pyr-iron(III) fluoride | r²SCAN+U | formation energy: -2.6 eV/atom [measured: FeF3 (R-3c): formation enthalpy -1020 kJ/mol, or -2.63 eV/atom]
beryllium nitride (Ia-3d) | r²SCAN | formation energy: -0.5 eV/atom [measured: Be3N2 (Ia-3): formation enthalpy -134.7 kcal/mol, or -1.168 eV/atom (298 K)]
AgZn2InS4 (P-3m1) | r²SCAN+rVV10 | formation energy: -0.7 eV/atom
strontium arsenide (R-3c) | SCAN | formation energy: -1.2 eV/atom [measured: Sr3As2 (phase not stated): formation enthalpy -147.3 kcal/mol (298 K)]